crystal & space group & experiment & theory & birefringence & refractive index \\
\hline
Li$_2$BiInS$_4$ & #13 & - & r²SCAN, of the electrons alone, at long wavelengths & 0.382 & 3.025 \\
KTlRe2O8 & I-4 & - & r²SCAN, of the electrons alone, at long wavelengths & 0.002 & 1.762 \\
Cs2Hf3O6(O2) & P21/m & - & r²SCAN0, of the electrons alone, at long wavelengths & 0.087 & 1.717 \\
Ba9Zr8SnO27 & P-31m & - & r²SCAN, of the electrons alone, at long wavelengths & 0.001 & 2.107 \\
MgGaAlGeAs$_4$ & #82 & - & r²SCANh, of the electrons alone, at long wavelengths & 0.053 & 3.056 \\
brannerite-type magnesium metavanadate & - & - & r²SCAN+U, of the electrons alone, at long wavelengths & 0.375 & 2.165 \\
LaAgTi$_2$O$_6$ & #146 & - & r²SCANh, of the electrons alone, at long wavelengths & 0.070 & 2.409 \\
TlLaO2 & R-3m & - & r²SCANh, of the electrons alone, at long wavelengths & 0.094 & 2.365 \\
Ba3SrSc2Ta2O12 & P42/mcm & - & r²SCAN, of the electrons alone, at long wavelengths & 0.000 & 2.118 \\
NdSe2 & P21/c & - & r²SCAN, of the electrons alone, at long wavelengths & 1.168 & 3.566 \\
MgCdSi2P4 & Pc & - & HSEsol, of the electrons alone, at long wavelengths & 0.041 & 2.876 \\
LiTaO$_3$ (lithium metatantalate) & #62 & LiTaO3 (R3c): size of the birefringence 0.006 (single crystal, at 589 nm); LiTaO3 (trigonal, R3c): refractive index 2.176 (at 633 nm) & r²SCANh, of the electrons alone, at long wavelengths & 0.416 & 2.087 \\
WMoO6 & Pc & - & r²SCAN+U, of the electrons alone, at long wavelengths & 0.237 & 2.302 \\
MnSiP5 & Cm & - & r²SCAN, of the electrons alone, at long wavelengths & 0.093 & 4.057 \\
NdWBO$_6$ & #4 & - & r²SCANh, of the electrons alone, at long wavelengths & 0.063 & 1.915 \\
GeSiO4 & I-4 & - & r²SCAN, of the electrons alone, at long wavelengths & 0.009 & 1.541 \\
Cs$_2$Hf$_2$Ge$_3$Ta$_2$O$_{16}$ & #35 & - & r²SCANh, of the electrons alone, at long wavelengths & 0.038 & 1.562 \\
Pb$_2$SiO$_4$ (dilead silicate) & #14 & Pb2SiO4 (phase not stated): refractive index 2.07 (at 589 nm, approximate) & B3LYP, of the electrons alone, at long wavelengths & 0.071 & 2.011 \\
tetragonal perovskite barium metatitanate & - & size of the birefringence 0.055 (tetragonal, single crystal, at 589 nm, 298 K), refractive index 2.4 (average) & r²SCAN, of the electrons alone, at long wavelengths & 0.151 & 2.333 \\
ordered Hf$_{0.5}$Ti$_{0.5}$O$_2$ & #14 & Hf0.5Ti0.5O2 (orthorhombic, Pbcn): refractive index 2.08 (film, at 550 nm, as deposited, XPS Hf:Ti 0.48:0.52) & r²SCAN, of the electrons alone, at long wavelengths & 0.139 & 2.285 \\
La$_4$MgAl$_2$SiO$_{12}$ & #148 & - & r²SCAN, of the electrons alone, at long wavelengths & 0.019 & 2.096 \\
CdGaAlSiAs$_4$ & #82 & - & r²SCANh, of the electrons alone, at long wavelengths & 0.009 & 3.139 \\
Ca$_3$CdO$_4$ & #139 & - & r²SCAN, of the electrons alone, at long wavelengths & 0.017 & 1.997 \\
SrZrSeS$_2$ & #62 & - & r²SCANh, of the electrons alone, at long wavelengths & 0.192 & 2.806 \\